DFT results

- O3(ads) → O2(ads) + O(ads) on Rh(211) with 1.7 nm⁻² of preadsorbed hexafluoroacetylacetonate, 1.78 nm² cell, hfac: hexafluoroacetylacetonate: r2SCAN+rVV10//rev-vdW-DF2 (remark: the same calculation in rev-vdW-DF2 missed its lab check on clean surfaces' barriers; it may split as it lands; the layer has a lower arrangement that the search missed; the search may have missed a lower arrangement of the layer; the slab's lower magnetic state isn't used) activation energy (Ea) relative to the adsorbed reactant state 0.04 eV
- Ir(acac)(CO)2* → Ir(CO)2* + acac* on Ir(211)/NH (7.7 NH per nm²), 1.82 nm² cell, acac: acetylacetonate: RPBE//rev-vdW-DF2 (remark: it may split as it lands; the reactant is unbound in this method, so this means little) activation energy (Ea) relative to the adsorbed reactant state 0.17 eV